First-principles data

Task: estimate the r²SCAN result for Ba$_3$Al$_2$TiO$_{10}$B$_2$F$_2$ (space group Amm2) (remark: without LO-TO splitting).
Answer: ω$_{max}$(Γ) 1320 cm-1

Q: What does r²SCAN give for Ti2GeO6 (space group Pnnm) (remark: without LO-TO splitting)?
A: The ω$_{max}$(Γ) is 830 cm-1.